Within r2SCAN, orthorhombic Al2 Ga3 La3 in Cmcm, #63 is found to have a La 5d orbital occupancy per atom of 2.1, an occupied La 5d band center relative to the Fermi level of -1.58 eV, a La 4f orbital occupancy per atom of 0.1, an occupied La 4f band center relative to the Fermi level of -1.31 eV, a Ga 4s orbital occupancy per atom of 1.1 and an occupied Ga 4s band center relative to the Fermi level of -6.43 eV.